Calculated properties

When hexagonal Hf4SnPN2 (P-6m2) is calculated with r²SCAN, the plasma frequency is 4.61 eV, the rms Fermi velocity is 7.04 ×10⁵ m/s, the resistivity times mean free path is 16.7 ×10⁻¹⁶ Ω m², the lowest plasma frequency is 2.86 eV, the highest plasma frequency is 5.27 eV and the resistivity times mean free path along best axis is 12.9 ×10⁻¹⁶ Ω m².

When tetragonal Ba2Bi (I4/mmm) is calculated with r2SCAN+rVV10, the plasma frequency is 1.86 eV, the rms Fermi velocity is 3.67 ×10⁵ m/s, the resistivity times mean free path is 54.6 ×10⁻¹⁶ Ω m², the lowest plasma frequency is 0.52 eV, the highest plasma frequency is 2.25 eV and the resistivity times mean free path along best axis is 37.6 ×10⁻¹⁶ Ω m².

When tetragonal La2ScRh4Sb3 (P-4m2) is calculated with r²SCAN, the plasma frequency is 2.48 eV, the rms Fermi velocity is 2.77 ×10⁵ m/s, the resistivity times mean free path is 25.8 ×10⁻¹⁶ Ω m², the lowest plasma frequency is 2.18 eV, the highest plasma frequency is 2.62 eV and the resistivity times mean free path along best axis is 21.0 ×10⁻¹⁶ Ω m².

When rhombohedral Ta2Nb5Co6 (R-3m) is calculated with r²SCAN, the plasma frequency is 2.05 eV, the rms Fermi velocity is 1.54 ×10⁵ m/s, the resistivity times mean free path is 20.0 ×10⁻¹⁶ Ω m², the lowest plasma frequency is 1.87 eV, the highest plasma frequency is 2.14 eV and the resistivity times mean free path along best axis is 18.6 ×10⁻¹⁶ Ω m².

We ran r²SCAN on tetragonal Tm2Cu2In (P4/mbm) and found that its plasma frequency is 4.05 eV, its rms Fermi velocity is 4.01 ×10⁵ m/s, its resistivity times mean free path is 13.2 ×10⁻¹⁶ Ω m², its lowest plasma frequency is 3.23 eV, its highest plasma frequency is 5.32 eV and its resistivity times mean free path along best axis is 8.43 ×10⁻¹⁶ Ω m².

We ran r²SCAN on hexagonal CaPt (P63/mmc) and found that its plasma frequency is 4.46 eV, its rms Fermi velocity is 7.35 ×10⁵ m/s, its resistivity times mean free path is 19.5 ×10⁻¹⁶ Ω m², its lowest plasma frequency is 2.98 eV, its highest plasma frequency is 6.47 eV and its resistivity times mean free path along best axis is 10.2 ×10⁻¹⁶ Ω m².

When tetragonal Ca2La2Rh (P4/mmm) is calculated with r²SCAN, the plasma frequency is 2.81 eV, the rms Fermi velocity is 3.58 ×10⁵ m/s, the resistivity times mean free path is 24.1 ×10⁻¹⁶ Ω m², the lowest plasma frequency is 2.67 eV, the highest plasma frequency is 2.88 eV and the resistivity times mean free path along best axis is 23.3 ×10⁻¹⁶ Ω m².

We ran r²SCAN on LaZn3Ga (I4mm) and found that its plasma frequency is 5.39 eV, its rms Fermi velocity is 7.70 ×10⁵ m/s, its resistivity times mean free path is 13.6 ×10⁻¹⁶ Ω m², its lowest plasma frequency is 5.32 eV, its highest plasma frequency is 5.53 eV and its resistivity times mean free path along best axis is 13.3 ×10⁻¹⁶ Ω m².